Computed values

Calculations on tetragonal NaMgBN2 [P4/nmm] with r²SCAN yield a high-frequency dielectric constant of 2.86, a wavenumber of the lowest optical phonon at the Γ point of -29 cm-1 and a maximum phonon frequency ω_max at Γ (with NAC) of 1852 cm-1.
Calculations on RaSrPbF6 [Imm2] with HSE yield a high-frequency dielectric constant of 2.43, a wavenumber of the softest optical phonon of 24 cm-1 and a highest phonon frequency of 345 cm-1.
Calculations on K4HfTe3Br2 [Cmcm] with r²SCAN yield a high-frequency dielectric constant of 5.30.
Calculations on SrAs2O6 [P-31m] with r²SCAN yield a high-frequency dielectric constant of 3.27, a wavenumber of the lowest optical phonon at the Γ point of 128 cm-1 and a maximum phonon frequency ω_max at Γ (with NAC) of 776 cm-1.
With GGA-PBEsol, we obtain for ferruccite (NaBF4) [Cmcm] a high-frequency dielectric constant of 1.78, a wavenumber of the lowest optical phonon at the Γ point of 42 cm-1, a maximum phonon frequency ω_max at Γ (with NAC) of 1157 cm-1 and a ν(Na) for oscillation in unison with its own images of 157 cm-1.
Calculations on tetragonal Tl2CdSe2 [I-42d] with r²SCAN yield a high-frequency dielectric constant of 10.40.
With r²SCAN, we obtain for cubic Ra2AuSb [Fm-3m] a high-frequency dielectric constant of 13.47, a wavenumber of the lowest optical phonon at the Γ point of 38 cm-1 and a maximum phonon frequency ω_max at Γ (with NAC) of 114 cm-1.
Calculations on TiPN3 [Cc] with r²SCAN yield a high-frequency dielectric constant of 5.69, a wavenumber of the lowest optical phonon at the Γ point of 157 cm-1 and a maximum phonon frequency ω_max at Γ (with NAC) of 1355 cm-1.
Calculations on orthorhombic RbGeF3 [Amm2] with r²SCAN yield a high-frequency dielectric constant of 2.49, a wavenumber of the lowest optical phonon at the Γ point of -208 cm-1 and a maximum phonon frequency ω_max at Γ (with NAC) of 560 cm-1.
With r²SCAN, we obtain for tetragonal NaLi3SiO4 [I41/a] a high-frequency dielectric constant of 2.50, a wavenumber of the softest optical phonon of 75 cm-1, a maximum phonon frequency ω_max at Γ (with NAC) of 1007 cm-1 and a polar coupling factor 1/ε(∞) − 1/ε(0) of 0.272.
Calculations on orthorhombic BaB2O4 [Pbcn] with r²SCAN yield a high-frequency dielectric constant of 2.66, a wavenumber of the lowest optical phonon at the Γ point of 36 cm-1 and a maximum phonon frequency ω_max at Γ (with NAC) of 1560 cm-1.
Calculations on orthorhombic BaTb2ZnO5 [Pnma] with r²SCAN yield a high-frequency dielectric constant of 4.25, a wavenumber of the lowest optical phonon at the Γ point of 54 cm-1, a maximum phonon frequency ω_max at Γ (with NAC) of 601 cm-1 and an average frequency ω_avg of the polar lattice vibrations of 153 cm-1.
Calculations on VO2(OH) [Cc] with r²SCAN yield a high-frequency dielectric constant of 5.71.
With r²SCAN, we obtain for orthorhombic CaPb2Cl6 [Immm] a high-frequency dielectric constant of 3.89.
Calculations on tetragonal Na2LiPS4 [I-42m] with r²SCAN yield a high-frequency dielectric constant of 4.22.
With r²SCAN, we obtain for melilite-type Na2LiBe2F7 a high-frequency dielectric constant of 1.78, a wavenumber of the softest optical phonon of 34 cm-1, a maximum phonon frequency ω_max at Γ (with NAC) of 1026 cm-1 and a polar coupling factor 1/ε(∞) − 1/ε(0) of 0.405.
Calculations on NaBrO2 [P21/c] with r²SCAN yield a high-frequency dielectric constant of 3.06, a wavenumber of the lowest optical phonon at the Γ point of 36 cm-1 and a maximum phonon frequency ω_max at Γ (with NAC) of 724 cm-1.
With r²SCAN, we obtain for BeSiF6 [R-3] a high-frequency dielectric constant of 2.09.
Calculations on monoclinic K2Li2HfTe4 [C2/m] with r²SCAN yield a high-frequency dielectric constant of 6.78, a wavenumber of the softest optical phonon of 51 cm-1, a maximum phonon frequency ω_max at Γ (with NAC) of 371 cm-1, a maximum principal refractive index n_max of 2.93 and a largest principal Born effective charge of Hf of 8.05 e.
Calculations on orthorhombic CaBeBr4 [Cmcm] with r²SCAN yield a high-frequency dielectric constant of 3.08, a wavenumber of the softest optical phonon of 31 cm-1, a maximum phonon frequency ω_max at Γ (with NAC) of 599 cm-1 and a total hyperbolic bandwidth of 194 cm-1.
Calculations on rhombohedral NaAsTe2 [R-3m] with r²SCAN yield a high-frequency dielectric constant of 16.84.
With r²SCAN, we obtain for trigonal Ge2SiO6 [P-31m] a high-frequency dielectric constant of 3.88, a wavenumber of the softest optical phonon of 147 cm-1, a maximum phonon frequency ω_max at Γ (with NAC) of 840 cm-1 and a Reststrahlen band width (Re ε < 0) within 770–1250 cm⁻¹ of 64 cm-1.
Calculations on orthorhombic NaBaPtH5 [Imm2] with r²SCAN yield a high-frequency dielectric constant of 4.66, a wavenumber of the lowest optical phonon at the Γ point of 72 cm-1, a maximum phonon frequency ω_max at Γ (with NAC) of 2066 cm-1 and an average frequency ω_avg of the polar lattice vibrations of 95 cm-1.
With r²SCAN, we obtain for monoclinic La2SnS4 [Cc] a high-frequency dielectric constant of 8.60.
Calculations on monoclinic K2NbO3(OH) [Pc] with r²SCAN yield a high-frequency dielectric constant of 3.43, a wavenumber of the lowest optical phonon at the Γ point of 30 cm-1, a maximum phonon frequency ω_max at Γ (with NAC) of 3831 cm-1 and an average frequency ω_avg of the polar lattice vibrations of 187 cm-1.
With r²SCAN, we obtain for corundum (Al2O3) a high-frequency dielectric constant of 3.06, a wavenumber of the lowest optical phonon at the Γ point of 306 cm-1, a maximum phonon frequency ω_max at Γ (with NAC) of 906 cm-1 and an average frequency ω_avg of the polar lattice vibrations of 461 cm-1. Experimentally, it has an electronic permittivity of 3.1 (single crystal, 300 K).
Calculations on orthorhombic Ba2BiVO6 [Cmc21] with r²SCAN yield a high-frequency dielectric constant of 3.61, a wavenumber of the lowest optical phonon at the Γ point of 55 cm-1, a maximum phonon frequency ω_max at Γ (with NAC) of 867 cm-1 and an average frequency ω_avg of the polar lattice vibrations of 118 cm-1.
With r²SCAN, we obtain for NaLiS [P63/mmc] a high-frequency dielectric constant of 3.68.
With r²SCAN, we obtain for trigonal Ag3In(CN)6 [P-31m] a high-frequency dielectric constant of 3.06, a wavenumber of the lowest optical phonon at the Γ point of 40 cm-1 and a maximum phonon frequency ω_max at Γ (with NAC) of 2256 cm-1.
Calculations on monoclinic Hg2Sn3S8 [C2/m] with r²SCAN yield a high-frequency dielectric constant of 7.72.
Calculations on rhombohedral NaSbSe2 [R-3m] with r²SCAN yield a high-frequency dielectric constant of 10.64, a wavenumber of the lowest optical phonon at the Γ point of 48 cm-1, a maximum phonon frequency ω_max at Γ (with NAC) of 207 cm-1 and an average frequency ω_avg of the polar lattice vibrations of 49 cm-1.
Calculations on BaBe2(PO4)2 [P21/c] with r²SCAN yield a high-frequency dielectric constant of 2.59, a wavenumber of the lowest optical phonon at the Γ point of 71 cm-1 and a maximum phonon frequency ω_max at Γ (with NAC) of 1224 cm-1.